Calculated properties

formula, theory, result, experimental value
"Si: silicon with 2 B added and 4 Si removed, in charge state −1, structure f3adf7", PBEsol, energy relative to the initial configuration -3.27 eV, -
L12 AlZr3, DFT (r2SCAN), density ρ 5.95 g/cm^3; energy above the convex hull of competing phases -11 meV atom⁻¹; cohesive energy 5.47 eV per atom; electronic density of states at the Fermi level N(EF) 0.68 per eV per atom, density = 5.971 g/cm³ (X-ray density)